Simulation summary

[DFT-PBE] CsPbClI₂ [Pmmm]: lowest optical phonon at the zone centre (negative if imaginary) = -33.92 cm⁻¹